Simulation summary

mBEEF run on magnesium zinc telluride (Mg₃Zn₂Te₅) (space group I4̄m2, no. 119), ε_[001] = +0.75%, uniaxial finished: average volume per atom = 31.9 Å³/atom
DFT (r2SCAN) run on BaCu2Al (space group R-3m), +2.25% uniaxial strain along [0001], other dimensions held finished: lowest optical phonon frequency at Γ (imaginary shown as negative) = 50.98 1/cm
DFT (PBEsol) run on HgMg₃STe₃ (space group Amm2, no. 38) finished: density = 4.636 g/cm3, mean nearest-neighbour distance = 2.627 Å, length of lattice vector a = 4.460 Å, unit-cell parameter b = 8.921 Å, lattice parameter c = 12.40 Å, Mg-site bond distance averaged over the first neighbor shell = 2.646 Å
DFT (PBEsol) run on TaPt₈ intermetallic (space group I4/mmm, no. 139), ε_[100] = -1.6%, uniaxial finished: lowest optical phonon frequency at Γ (imaginary shown as negative) = 97.19 1/cm
DD-PBE0 run on BaCdOSe (space group P6₃mc, no. 186), +1.5% biaxial strain parallel to (0001), zero out-of-plane strain finished: calculated lowest direct bandgap = 2.825 eV
mTASK run on GeN₄SnZn₂ (space group I4̄, no. 82) finished: hole eff. mass (directional harmonic avg.) = 0.334 m₀
DFT (r2SCAN) run on As₂In₃NaTe₂ (space group P4̄m2, no. 115) finished: average volume per atom = 33.1 Å³/atom
MACE-MPA-0 (machine-learned potential) run on yttrium phosphide (YP₂) (space group P6/mmm, no. 191) finished: lowest optical phonon frequency at Γ (imaginary shown as negative) = 127.8 1/cm
HSE06+D3 run on BaO₆SSe (space group R3, no. 146), biaxial ε∥ = -0.8%, (0001) plane finished: calculated lowest direct bandgap = 5.492 eV, elastic strain energy = 0.806 meV atom⁻¹, average of the two in-plane principal stresses (tension taken as positive) = -0.269 GPa
PET-MAD-S 1.6 (machine-learned potential) run on TiZn2Ge (space group C2/m) finished: frequency of the highest optical mode at Γ in the computed cell = 278.4 1/cm
vdW-DF3-opt1 run on ScPS₄ (scandium thiophosphate) (space group P1̄, no. 2) finished: average volume per atom = 21.3 Å³/atom
MACE-MPA-0 (machine-learned potential) run on Pd7Sb (space group Fm-3m) finished: average volume per atom = 16.0 Å³/atom
DFT (r2SCAN) run on barium zirconium palladium oxide (Ba₂ZrPdO₆) (space group Fm3̄m, no. 225) (remark: doubtful) finished: electron effective mass m* = 0.38 m₀
DFT (PBEsol) run on Ag₂PS₄ (space group I4̄2m, no. 121) finished: calculated VBM–CBM gap = 0.00 eV
WC run on Ca₂Cl₃F (space group Pmn2₁, no. 31) finished: electron effective mass m* = 0.95 m₀
DFT (PBEsol) run on SrMg5Te6 (space group C2/m) finished: hole eff. mass (directional harmonic avg.) = 0.335 m₀, G_Hill = 27.47 GPa, Hill Young's modulus EH = 68.74 GPa, Hill-averaged Poisson ratio = 0.251, longitudinal acoustic velocity (polycrystalline average) = 4.102 km s⁻¹
SG4 run on Pd₃AgCu₂ intermetallic (space group P4/mmm, no. 123) finished: electronic DOS in a window of about ±0.2 eV centered on the Fermi energy = 0.949 states/eV per atom
r²SCAN+rVV10 run on AlCaCl₄F₂In (space group C2, no. 5) finished: average volume per atom = 23.8 Å³/atom
hybrid DFT (HSE06) run on AgOSeY (space group P4/nmm, no. 129) finished: calculated lowest direct bandgap = 2.017 eV
DFT (PBEsol) run on MgAgAl intermetallic (space group Imma, no. 74) finished: average volume per atom = 17.9 Å³/atom
optPBE-vdW run on CaZn₃Al intermetallic (space group I4mm, no. 107) finished: average volume per atom = 19.9 Å³/atom
rev-vdW-DF2 run on CuGaSn (space group F-43m) finished: formation enthalpy = -0.03 eV/atom
hybrid DFT (HSE06) run on Ni₅Pb intermetallic (space group R32, no. 155) (remark: doubtful) finished: average volume per atom = 13.2 Å³/atom
optB88-vdW run on AlAs₂B (space group P4̄m2, no. 115), biaxial ε∥ = +0.75%, (001) plane finished: elastic strain energy = 1.059 meV atom⁻¹, average of the two in-plane principal stresses (tension taken as positive) = 1.203 GPa